Computed values

We ran RPBE on the IrInSn(111) surface [F4̄3m] and found that its adsorption energy of C by RPBE is 3.59 eV, its adsorption energy of CH3 by RPBE is 0.89 eV and its adsorption energy of C less that of CH3 by RPBE is 2.70 eV.
We ran PBE on H3CO–Si(O)–CH2–Si–H dimers at +1.5% strain and found that its strain and crowding energy is 0.88 eV per dimer and its ionisation energy is 3.59 eV.
When the Sr₃IrC(010) surface [Cmcm] is calculated with r²SCAN+rVV10, the surface energy is 0.40 J/m2.
When SiC (polytype 4H, dopant Ga, dopant concentration 10^20.23/cm³, growth temp. 2200 °C, anion share 1) is calculated with VASP (PBEsol with hybrid band edges), the acceptor level is 0.454 eV, the log10 of the solubility per cm³ is 19.47 and the supersaturation is 0.598 eV.
We ran VASP (PBEsol) on GaSb doped to 10^18.35 cm⁻³ with beryllium, grown at 400 °C in 10^−1 bar of hydrogen with the anion chemical potential a fraction 1 of the way from the anion-poor to the anion-rich limit, and subsequently annealed at 400 °C and found that its log10 of the holes per cm³ is 18.63, its acceptor level is 0.0100 eV and its supersaturation is -0.566 eV.
When the Pb₃Sn(111) surface [Pm3̄m] is calculated with r²SCAN+rVV10, the surface energy is 0.45 J/m2.
When the Ba₂PtAg(011) surface [Pmn2₁] is calculated with r²SCAN, the surface energy is 0.50 J/m2.
We ran HSE06 on rutile CrO₂ and found that its computed band gap is 0.00 eV.
Experimentally, BaWO4 (I41/a) has a formation enthalpy of -407.7 kcal/mol (298 K). When scheelite-type BaWO₄ [I4₁/a] is calculated with PBEsol, the energy of formation is -2.70 eV/atom.
When YPd₂Si₂ [I4/mmm] is calculated with r²SCAN, the energy of formation is -0.98 eV/atom.
When Te₅O₁₂F₆ [P3̄] is calculated with r²SCAN+rVV10, the volume is 12.0 Å³/atom.
We ran r²SCAN on CsGaH₂ [Pnma] and found that its density is 3.78 g/cm³, its energy above competing phases is 18 meV/atom and its cohesive energy is 2.35 eV/atom.
We ran HSE06 on PtSnO4 [P21/c] and found that its computed least direct gap is 2.77 eV.
We ran r²SCAN on GdCrGe₃ [P6₃/mmc] and found that its net moment is 0.00 μB/atom.
We ran r²SCAN, with faces that a learned potential relaxed and DFT didn't on Ni3SnTe2 [P63/mmc] and found that its formation energy of a 5 nm particle, from slabs that a learned potential relaxed and DFT didn't is -0.066 eV per atom.
When the BaLa₄Sb₂(001) surface [P4/mmm] is calculated with PBE, the surface energy is 0.34 J/m2.